Computed values

At the phonons alone in r2SCAN, at 300 K level, orthorhombic Ti3PN in Cmcm shows an electron MFP at 300 K (r²SCAN, incl. SOC correction if any) of 6.5 nm and a resistivity due to electron-phonon scattering at 300 K of 32.39 μΩ-cm.
At the phonons alone in r2SCAN, at 300 K level, orthorhombic PdLa in Cmcm shows an electron MFP at 300 K (r²SCAN, incl. SOC correction if any) of 5.6 nm and an intrinsic (phonon-limited) resistivity ρe-ph at T = 300 K (r²SCAN plus SOC correction, if any) of 22.73 μΩ-cm.
At the the Boltzmann equation for a metal (on r2SCAN's electron-phonon coupling, with PBEsol's spin-orbit correction) level, LiHg2 in I4/mmm shows an electron MFP at 300 K (r²SCAN, incl. SOC correction if any) of 8.3 nm, an intrinsic (phonon-limited) resistivity ρe-ph at T = 300 K (r²SCAN plus SOC correction, if any) of 18.40 μΩ-cm, an electrical resistivity of a square nanowire 8 nm wide at 300 K (r2SCAN, with any SOC correction) of 28.7 μΩ-cm, a Drude momentum relaxation time of electrons at 300 K in r2SCAN, with any spin-orbit coupling correction included of 7.2 fs, a ratio of worst-direction to best-direction resistivity in r2SCAN, after any SOC correction of 1.85 and an electrical resistivity due to phonon scattering at 300 K in the direction of highest conductivity (r²SCAN plus any spin-orbit coupling correction) of 15.59 μΩ-cm.
According to phonons alone in r2SCAN, at 300 K, monoclinic Rh7Nb3 in C2/m has an electron MFP at 300 K (r²SCAN, incl. SOC correction if any) of 5.5 nm and an intrinsic (phonon-limited) resistivity ρe-ph at T = 300 K (r²SCAN plus SOC correction, if any) of 28.77 μΩ-cm.
At the the Boltzmann equation for a metal (on r2SCAN's electron-phonon coupling, with PBEsol's spin-orbit correction) level, rhombohedral WTi3C4 in R-3m shows an electron MFP at 300 K (r²SCAN, incl. SOC correction if any) of 5.7 nm, a resistivity due to electron-phonon scattering at 300 K of 35.86 μΩ-cm, an electrical resistivity of a square nanowire 8 nm wide at 300 K (r2SCAN, with any SOC correction) of 55.0 μΩ-cm, a Drude momentum relaxation time of electrons at 300 K in r2SCAN, with any spin-orbit coupling correction included of 7.3 fs, a ratio of worst-direction to best-direction resistivity in r2SCAN, after any SOC correction of 1.20 and an electrical resistivity due to phonon scattering at 300 K in the direction of highest conductivity (r²SCAN plus any spin-orbit coupling correction) of 31.84 μΩ-cm.
According to the Boltzmann equation for a metal (on r2SCAN's electron-phonon coupling, with PBEsol's spin-orbit correction), HfSb in P213 has an electron MFP at 300 K (r²SCAN, incl. SOC correction if any) of 8.7 nm, an intrinsic (phonon-limited) resistivity ρe-ph at T = 300 K (r²SCAN plus SOC correction, if any) of 23.18 μΩ-cm, an electrical resistivity of a square nanowire 8 nm wide at 300 K (r2SCAN, with any SOC correction) of 43.2 μΩ-cm, a Drude momentum relaxation time of electrons at 300 K in r2SCAN, with any spin-orbit coupling correction included of 13.7 fs, a ratio of worst-direction to best-direction resistivity in r2SCAN, after any SOC correction of 1.00 and an electrical resistivity due to phonon scattering at 300 K in the direction of highest conductivity (r²SCAN plus any spin-orbit coupling correction) of 23.18 μΩ-cm.
At the the Boltzmann equation for a metal (on r2SCAN's electron-phonon coupling, with PBEsol's spin-orbit correction) level, rhombohedral Hf3Sc5N8 in R-3m shows an electron MFP at 300 K (r²SCAN, incl. SOC correction if any) of 12.8 nm, an intrinsic (phonon-limited) resistivity ρe-ph at T = 300 K (r²SCAN plus SOC correction, if any) of 10.23 μΩ-cm, an electrical resistivity of a square nanowire 8 nm wide at 300 K (r2SCAN, with any SOC correction) of 26.9 μΩ-cm, a Drude momentum relaxation time of electrons at 300 K in r2SCAN, with any spin-orbit coupling correction included of 13.1 fs, a ratio of worst-direction to best-direction resistivity in r2SCAN, after any SOC correction of 1.01 and an electrical resistivity due to phonon scattering at 300 K in the direction of highest conductivity (r²SCAN plus any spin-orbit coupling correction) of 10.21 μΩ-cm.
At the the Boltzmann equation for a metal (on r2SCAN's electron-phonon coupling, with PBEsol's spin-orbit correction) level, hexagonal Pb3CuZr5 in P63/mcm shows an electron MFP at 300 K (r²SCAN, incl. SOC correction if any) of 2.3 nm, an intrinsic (phonon-limited) resistivity ρe-ph at T = 300 K (r²SCAN plus SOC correction, if any) of 95.52 μΩ-cm, an electrical resistivity of a square nanowire 8 nm wide at 300 K (r2SCAN, with any SOC correction) of 47.4 μΩ-cm, a Drude momentum relaxation time of electrons at 300 K in r2SCAN, with any spin-orbit coupling correction included of 7.5 fs, an electrical resistivity anisotropy ratio (max/min) of 5.75 and a ρel-ph (T = 300 K, lowest-resistivity direction) of 42.92 μΩ-cm.
At the phonons alone in r2SCAN, at 300 K level, cubic Mg2Ca6O in Fm-3m shows an electron MFP at 300 K (r²SCAN, incl. SOC correction if any) of 6.0 nm and an intrinsic (phonon-limited) resistivity ρe-ph at T = 300 K (r²SCAN plus SOC correction, if any) of 34.81 μΩ-cm.
According to phonons alone in r2SCAN, at 300 K, monoclinic Ga3PdEr2 in Cm has an electron MFP at 300 K (r²SCAN, incl. SOC correction if any) of 5.7 nm and a resistivity due to electron-phonon scattering at 300 K of 42.22 μΩ-cm.
According to phonons alone in r2SCAN, at 300 K, monoclinic Zr2CO in C2/c has an electron MFP at 300 K (r²SCAN, incl. SOC correction if any) of 6.0 nm and a resistivity due to electron-phonon scattering at 300 K of 24.34 μΩ-cm.
According to phonons alone in r2SCAN, at 300 K, tetragonal Sc5SiS4 in I4/m has an electron MFP at 300 K (r²SCAN, incl. SOC correction if any) of 6.4 nm and a resistivity due to electron-phonon scattering at 300 K of 22.19 μΩ-cm.